Calculated properties

ReMoSe4 in P-6m2 by DFT (PBE) -> magnetic moment 0.05 μB per atom
L12 NiPt3, -2.4% biaxial strain in the (110) plane by PBE+rVV10L -> magnetic moment 0.00 μB per atom
NaReO4 in I41/a, +3.6% biaxial strain in the (001) plane by DFT (PBEsol) -> ΔE vs. the undeformed cell 3.392 meV/atom, avg. in-plane stress (+ = tension) 1.182 GPa
cubic Rb3Bi in Fm-3m, -0.75% uniaxial strain along [111] by DFT (PBE) -> average volume per atom 47.5 Å³ per atom
TaAl2 in P6_222, at 12 GPa by DFT (PBEsol) -> average volume per atom 15.3 Å³ per atom
orthorhombic NaTaO3 in Pnma, -2% uniaxial strain along [001] by DFT (PBE) -> frequency of the lowest Γ-point optical mode (negative values denote imaginary frequencies) 48.32 1/cm, average high-frequency dielectric constant 5.284, orientationally averaged refractive index in the long-wavelength limit 2.299
Ga7N2P3As2 in Imm2 by PET-OMat-S (machine-learned potential) -> E_form -0.24 eV atom⁻¹
In4Te2SeS, isolated sheet, +1.5% uniaxial strain along a shortest lattice vector by HSE06@PBE (remark: doubtful) -> ionisation energy 5.68 eV
rock salt MgS in Fm-3m, +1.8% shear strain between [001] and [110] by B3LYP -> calculated band gap 4.10 eV
B5AlN6 in R3, +2% uniaxial strain along [0001], other dimensions held by HSE06@PBE -> calculated band gap 6.61 eV
Sc2AlGaO6 in R3 by PET-OMAD-S (machine-learned potential) -> average volume per atom 10.2 Å³ per atom
ordered CsI0.75Br0.25 in Im-3m, at 6 GPa by PW91 -> average volume per atom 36.7 Å³ per atom
Zn4S3O in P3m1, +1% biaxial strain in the (0001) plane by hybrid DFT (HSE06) (remark: doubtful: it includes the strain energy of another functional's geometry) -> ΔE vs. the undeformed cell -2.573 meV/atom
Na6ZnSn2 in C2/m, -2.4% biaxial strain in the (010) plane, other dimensions held by DFT (r2SCAN) -> mean NN distance 2.922 Å, minimum first-shell coordination distance d_min of Zn 2.541 Å, longest center-to-vertex distance in the Zn coordination polyhedron 2.541 Å
HfTa3C4 in Pm-3m by PET-OMAD-S (machine-learned potential) -> frequency of the lowest Γ-point optical mode (negative values denote imaginary frequencies) 119.3 1/cm
ferroelectric LiNbO3, -2.4% biaxial strain in the (11-20) plane by DFT (PBE) -> ΔE vs. the undeformed cell 9.610 meV/atom, avg. in-plane stress (+ = tension) -5.949 GPa